DFT results

crystal & space group & case & theory & remark & static k value & measured \\
\hline
double perovskite Ba2ScTaO6 & Fm-3m & - & r2SCAN & - & 38.1 & - \\
KAgPtF6 & P312 & - & PBEsol & - & 6.4 & - \\
Ba2BeN2 & I4/mmm & +0.75% uniaxial strain along [100] & PBEsol+D3(BJ) & doubtful & 39.2 & - \\
LiInSnTe3Se & P1 & - & PBEsol & doubtful & 14.2 & - \\
lithium hexafluorostannate & P-31m & on the lattice of Li2PbF6 & PBEsol & - & 8.4 & - \\
K3AgCl4 & Cmmm & - & r2SCAN+D4 & - & 7.8 & - \\
SrCa4CdSe6 & C2/m & -1.2% biaxial strain in the (010) plane & PBEsol & - & 16.0 & - \\
4H-zinc monosulfide & - & - & PBEsol & - & 8.9 & ZnS (phase not stated): static permittivity 8.32 (298 K, eps11, clamped, at 10 kHz) \\
ZnScGaSe3Te & P1 & on the lattice of ZnAlGaSe3Te & PBEsol & - & 11.7 & - \\
ZrSi3C4 & P-4m2 & - & r2SCAN & doubtful & 14.3 & - \\
LiNbTeO6 & R3 & - & PBEsol & - & 27.0 & - \\
CsBeBrCl2 & Cc & -2.4% uniaxial strain along [100] & r2SCAN & - & 5.3 & - \\